DFT results

formula & space group & method & remark & formation energy [eV/atom] \\
\hline
rhombohedral SnAl$_2$SrO$_6$ & R32 & SevenNet-l3i5+D3(BJ) (machine-learned potential) & - & -2.55 \\
trigonal CrW$_3$B$_8$ & P3m1 & SevenNet-l3i5 (machine-learned potential) & - & -0.37 \\
monoclinic ordered RuGe$_{0.25}$Si$_{0.75}$ & P2$_1$ & r²SCAN & - & -0.55 \\
trigonal ordered Ge$_{1.5}$Si$_{0.5}$C & P3m1 & revTPSS & doubtful: it includes the strain energy of another functional's geometry & 1.22 \\